{"formula": "MnRbSe₂", "sg": "I-4m2", "xc": "r²SCAN", "formation enthalpy [eV atom⁻¹]": -0.99}
{"formula": "Ge₄SSeTe₂", "sg": "Pm", "xc": "LDA", "lowest optical phonon frequency at Γ (imaginary shown as negative) [cm^-1]": 27.00}
{"formula": "Ta3HfW2", "sg": "P4/mmm", "xc": "PBEsol", "lowest optical phonon frequency at Γ (imaginary shown as negative) [cm^-1]": 58.61}
{"formula": "AlB2-type CaSi₂", "xc": "r²SCAN", "N(E) within ~0.2 eV of E_F [states/eV per atom]": 0.499, "Fermi velocity averaged over the Fermi surface [10⁵ m/s]": 7.094}
{"formula": "Nb₂W₅Ta", "sg": "I4/mmm", "xc": "SCAN+rVV10", "formation enthalpy [eV atom⁻¹]": -0.08}
{"formula": "MgYAl4", "sg": "P-3m1", "xc": "HSE06", "computed E_g [eV]": 0.00}
{"formula": "SnMoSSe₃", "sg": "P3m1", "xc": "optB88-vdW", "formation enthalpy [eV atom⁻¹]": -0.29}
{"formula": "stannite ZnCu₂SiTe₄", "sg": "I-42m", "case": "+0.75% axial strain in the [110] direction", "xc": "PBEsol", "V/N [Å3/atom]": 26.0}
{"formula": "BiZrY", "sg": "I4/mmm", "xc": "r2SCAN+SOC", "formation enthalpy [eV atom⁻¹]": -0.67}
{"formula": "ZnCd₂MgSe₄", "sg": "R3m", "xc": "r²SCAN", "formation enthalpy [eV atom⁻¹]": -0.94}
{"formula": "BaRhSi2", "sg": "R-3m", "xc": "PBEsol", "remark": "without LO-TO splitting", "highest Γ-point phonon frequency [cm^-1]": 318}
{"formula": "GaKPo₂", "sg": "I4/mcm", "xc": "PET-MAD-S 1.6 (machine-learned potential)", "elastic constant C44 [GPa]": 11.49, "Poisson's ratio (Voigt–Reuss–Hill average)": 0.241, "longitudinal sound speed in the polycrystalline material [km/s]": 2.486, "transverse wave speed c_T in a polycrystalline solid [km/s]": 1.452, "elastic Debye temperature θ_D [K]": 147.3}
{"formula": "Al₂MgSe₄", "sg": "I-42m", "xc": "GAM", "static dielectric constant κ": 8.4}
{"formula": "BiNiLa", "sg": "F-43m", "xc": "WC", "computed E_g [eV]": 0.37}
{"formula": "Cd₅Mg₂Te₇", "sg": "R3m", "xc": "MACE-MPA-0+D3(BJ) (machine-learned potential)", "remark": "without LO-TO splitting", "highest Γ-point phonon frequency [cm^-1]": 252}
{"formula": "PtMn₂Mo", "sg": "P4/mmm", "xc": "PBEsol+DMFT", "largest persistent d-electron local moment in the paramagnet [μ_B]": 1.189, "largest instantaneous d-shell moment m_inst [μ_B]": 2.339, "mass enhancement m*/m": 2.483}